compound; symmetry; system; measured; functional; remark; result
RuW; R-3m; (11-20) slab, film 8.3 angstroms in thickness; -; r²SCAN+SOC; -; WF 4.3 eV
AlN; -; (10-10) slab, film 16.2 angstroms in thickness; AlN (P63mc): ionisation energy = 9.5 eV (air-exposed epitaxial film, unchanged after sputter and anneal, synchrotron ARUPS); PBE+D3(BJ); -; ionization potential (IP) 5.6 eV
bcc Fe; Im-3m; (110) slab, film 22.0 angstroms in thickness; -; DFT (PBE); -; magnetic moment 2.3 μB/atom
AlGaInP3; P3m1; (11-20) slab, film 7.9 angstroms in thickness; -; HSE06@PBE; -; E_vac − E_CBM 3.9 eV
FLi; -; (110) slab, film 12.9 angstroms in thickness; FLi (Fm-3m): electron affinity = 1 eV (nanostructure, 15 nm nanocrystalline film on Si(001), not epitaxial, (e); DFT (PBE); -; E_vac − E_CBM 1.1 eV
NaLiNb2O6; R3; Ti substituting for Nb (site 1 of 2), 12.5% Ti; -; DFT (PBE); -; "unit-cell parameter a 5.391 Å; c 13.96 Å; mean distance between the dopant and its 3 nearest neighbours 1.866 Å; change in average atomic volume -0.398 %"
AgNiSn2; P-3m1; (10-10) slab, film 7.2 angstroms in thickness; -; DFT (PBE); -; calculated band gap 0.0 eV
Hf2Sn2S7Te; Cm; neutral Te interstitial, 24-atom cell; -; BLYP; -; calculated HOMO-LUMO gap 0.000 eV
ordered GeS0.5Se0.5; P21/m; ultrathin sheet, 2L; -; rVV10; -; cleavage energy 0.5 J/m^2
Al3Ru2; -; thin film exposing the (001) face, thickness ≈ 14 Å, Ti substituted for the outermost Al; -; DFT (PBEsol); -; calculated band gap 0.0 eV
HfSn3O8; C2; -; -; revPBE; -; calculated band gap 2.7 eV
SnGeSe4; P2/m; sheet, 2 layers; -; DFT-LDA; doubtful; mean density of states in a window of roughly ±0.2 eV centred on E_F 0.143 states/eV per atom
PPbTe3; R-3; ultrathin sheet, 2L; -; rSCAN; -; calculated lowest direct band-gap energy E_dir 1.340 eV
B2 FeRh; -; (110) slab, film 17.0 angstroms in thickness; -; optB88-vdW; -; WF 4.8 eV
RbAgIn2Br8; P-1; -; -; HSE06@PBE; -; calculated band gap 2.0 eV
NTaV; P4/nmm; -; -; DFT (PBEsol); -; "unit-cell parameter a 3.047 Å; c 7.348 Å; calculated density 11.97 g/cm3; average distance from each atom to its closest neighbor 2.102 Å; minimum distance between any two atoms 2.067 Å"
ZrTeSe; -; sheet; -; DFT (PBEsol); -; WF 5.0 eV
SSeTe2Zn4; P3m1; -; -; DFT (PBEsol); -; CBM effective mass 0.11 m0
Al2CuNi; P4/mmm; (110) slab, film 8.3 angstroms in thickness; -; WC; doubtful: it includes the strain energy of another functional's geometry; surface energy σ 1.5 J/m^2
AsCuN2; I-42d; (110) slab, film 9.6 angstroms in thickness; -; DFT-LDA; -; WF 5.5 eV
ordered In0.5Ga0.5Te; -; ultrathin sheet; -; DFT (PBEsol); -; "unit-cell parameter a 4.162 Å; vertical height h between the lowest and highest atoms 5.278 Å"
alpha-PbO2-type O2Sn; -; -; O2Sn (rutile, P42/mnm): formation enthalpy = -138.8 kcal/mol; DFT (PBEsol); -; E_form -1.7 eV atom⁻¹
Ba2LaO6Ta; C2/m; (010) slab, film 9.2 angstroms in thickness; -; DFT (PBE); -; "average distance from each atom to its closest neighbor 2.169 Å; slab thickness between the outermost nuclei 8.641 Å; minimum distance between any two atoms 1.885 Å"
Sn2GeSiO8; Pmmm; neutral Ge-on-Sn antisite (site 2 of 2), 24-atom cell, from the pure elements; -; MACE-MPA-0 (machine-learned potential); -; formation energy E_f 0.3 eV